Calculated properties

DFT (r2SCAN) predicts that rhombohedral NiBaSi2 (space group R3m) has a cell volume per atom of 20.8 Å³/atom.